Simulation summary

Co5Ni (Amm2); DFT (r2SCAN); plasma frequency: 6.65 eV; rms Fermi velocity: 4.90 ×10⁵ m/s; resistivity times mean free path: 7.52 ×10⁻¹⁶ Ω m²; lowest plasma frequency: 6.29 eV; highest plasma frequency: 7.16 eV; resistivity times mean free path along best axis: 6.57 ×10⁻¹⁶ Ω m²
CaNi6Ga6 (Immm); DFT (r2SCAN); plasma frequency: 3.87 eV; rms Fermi velocity: 3.89 ×10⁵ m/s; resistivity times mean free path: 14.5 ×10⁻¹⁶ Ω m²; lowest plasma frequency: 2.57 eV; highest plasma frequency: 5.35 eV; resistivity times mean free path along best axis: 8.65 ×10⁻¹⁶ Ω m²
LaYMg6 (P-6m2); DFT (r2SCAN); plasma frequency: 2.50 eV; rms Fermi velocity: 2.63 ×10⁵ m/s; resistivity times mean free path: 22.9 ×10⁻¹⁶ Ω m²; lowest plasma frequency: 2.46 eV; highest plasma frequency: 2.52 eV; resistivity times mean free path along best axis: 22.6 ×10⁻¹⁶ Ω m²
Ti3PS3 (I4132); DFT (r2SCAN); plasma frequency: 1.02 eV; rms Fermi velocity: 1.56 ×10⁵ m/s; resistivity times mean free path: 82.7 ×10⁻¹⁶ Ω m²
YRh2Ga2 (I4/mmm); DFT (r2SCAN); plasma frequency: 5.09 eV; rms Fermi velocity: 6.44 ×10⁵ m/s; resistivity times mean free path: 13.2 ×10⁻¹⁶ Ω m²; lowest plasma frequency: 4.48 eV; highest plasma frequency: 6.14 eV; resistivity times mean free path along best axis: 10.3 ×10⁻¹⁶ Ω m²
Ca2Co2CP2 (C2/m); DFT (r2SCAN); plasma frequency: 2.71 eV; rms Fermi velocity: 3.47 ×10⁵ m/s; resistivity times mean free path: 25.2 ×10⁻¹⁶ Ω m²; lowest plasma frequency: 1.50 eV; highest plasma frequency: 3.72 eV; resistivity times mean free path along best axis: 14.2 ×10⁻¹⁶ Ω m²
Ti3MoIn2 (Cmmm); DFT (r2SCAN); plasma frequency: 1.64 eV; rms Fermi velocity: 2.34 ×10⁵ m/s; resistivity times mean free path: 44.8 ×10⁻¹⁶ Ω m²; lowest plasma frequency: 1.45 eV; highest plasma frequency: 1.83 eV; resistivity times mean free path along best axis: 36.8 ×10⁻¹⁶ Ω m²
MgAgZn4 (F-43m); DFT (r2SCAN); plasma frequency: 6.31 eV; rms Fermi velocity: 9.82 ×10⁵ m/s; resistivity times mean free path: 12.9 ×10⁻¹⁶ Ω m²
BaNiIrGe2 (I-4m2); DFT (r2SCAN); plasma frequency: 3.63 eV; rms Fermi velocity: 4.60 ×10⁵ m/s; resistivity times mean free path: 18.2 ×10⁻¹⁶ Ω m²; lowest plasma frequency: 2.88 eV; highest plasma frequency: 3.95 eV; resistivity times mean free path along best axis: 15.2 ×10⁻¹⁶ Ω m²
GeNb2Se6 (C2/m); r²SCAN+rVV10; plasma frequency: 2.99 eV; rms Fermi velocity: 4.66 ×10⁵ m/s; resistivity times mean free path: 28.6 ×10⁻¹⁶ Ω m²; lowest plasma frequency: 0.63 eV; highest plasma frequency: 4.29 eV; resistivity times mean free path along best axis: 15.7 ×10⁻¹⁶ Ω m²
Zr4RhZn (P4/mmm); DFT (r2SCAN); plasma frequency: 3.78 eV; rms Fermi velocity: 4.04 ×10⁵ m/s; resistivity times mean free path: 14.9 ×10⁻¹⁶ Ω m²; lowest plasma frequency: 2.97 eV; highest plasma frequency: 4.12 eV; resistivity times mean free path along best axis: 12.6 ×10⁻¹⁶ Ω m²
Ni3PdAl4 (P4/mmm); DFT (r2SCAN); plasma frequency: 7.06 eV; rms Fermi velocity: 8.00 ×10⁵ m/s; resistivity times mean free path: 8.05 ×10⁻¹⁶ Ω m²; lowest plasma frequency: 6.83 eV; highest plasma frequency: 7.17 eV; resistivity times mean free path along best axis: 7.75 ×10⁻¹⁶ Ω m²